Computed values

Compound	Space group	Theory	Remark	Formation energy from the elements [eV per atom]
ordered Ti1.5Hf0.5In	#123	r2SCAN meta-GGA	-	-0.17
Zr4V2CN5	#156	DFT (PBEsol)	-	-1.32
Be3CdS3Se	#160	PET-MAD-S 1.6+D3(BJ) (machine-learned potential)	-	-0.98
Ti2Al3	Fdd2	DFT-LDA	doubtful: it includes the strain energy of another functional's geometry	-0.39
Ag2HfZn3	P4/mmm	DFT-LDA	-	-0.17
AuSnAs	#156	r2SCAN meta-GGA	-	-0.01
ordered Ge0.25Sn0.625Si0.125	#35	HSE06 hybrid DFT	-	0.17
YSc5N4	#12	DFT (PBEsol)	-	-1.63
K2InH5	#123	N12	-	0.09
InBP2	R3m	PET-OMAD-S (machine-learned potential)	-	0.12
BeAg2SiTe4	#82	r2SCAN meta-GGA	-	-0.20
AsSe3S2F	#1	r2SCAN+D3(BJ)	-	-0.39
NaSnS2	#166	PET-MAD-S 1.6 (machine-learned potential)	-	-0.83
CuCoS2	#11	SCAN	doubtful: it includes the strain energy of another functional's geometry	-0.46
RbVTe3	#20	MACE-MPA-0 (machine-learned potential)	doubtful: it relaxed to a cell whose proportions differ from the given one's by over 8%	-0.57
Ta3MoCo2	Fmm2	HSE06 hybrid DFT	-	0.02